| Crystal | System | Functional | Remark | Ru 3d5/2 BE shift from the substrate signal [eV] |
|---|---|---|---|---|
| clean RuAl(110) surface | surface Ru atom (bonded to 6 Al and 4 Ru, and to 2 C of the adsorbate; 0.2 Å above the adsorbate-free surface's top heavy atom; one of 2 alike) beside intact adsorbed RuCp2, coverage = 1.00/nm2 | RPBE ΔSCF on r2SCAN+rVV10 geometries | its lab check passed, but had no case like this; partly dissociated, with a bond stretched by over 18%; at best metastable, as a reacted form is lower | 0.28 |